## LaZrCo2Ge2 (P-3m1)
optPBE-vdW results
calculated E_gap: 0.00 eV

## In3GaSe2S2 (R3m), +1.5% uniaxial strain along [11-20]
PET-OMat-S+D3(BJ) (machine-learned potential) results
minimum optical phonon frequency ω_min at the Γ point (imaginary modes negative): 20.44 cm⁻¹

## ZrVBr6 (P-31m)
SevenNet-l3i5+D3(BJ) (machine-learned potential) results
cell volume per atom: 29.8 Å^3/atom

## Cd2Pb2SeS3 (C2)
GLLB-SC results
m_e*: 0.19 m0

## AlTaO4 (I41md)
HSE06 results
calculated smallest valence-to-conduction band gap at the same k-point: 4.308 eV

## SrTiSi2O7 (Cmcm)
r2SCAN results
cell volume per atom: 12.5 Å^3/atom

## Sc2PdAu (P4/mmm)
PBEsol results
near-Fermi-level density of states (DOS, window half-width ≈ 0.2 eV): 0.800 states/eV per atom
mean Fermi speed: 4.923 10⁵ m/s
direction-averaged Drude plasma frequency: 5.978 eV
Drude ħω_p (ab-plane component): 5.904 eV
ω_p ∥ c: 6.122 eV
mean ρ_0 × λ over crystal directions: 8.402 10⁻¹⁶ Ω m²

## Cu2GaBSe4 (I-4)
HSE06 results
cell volume per atom: 19.5 Å^3/atom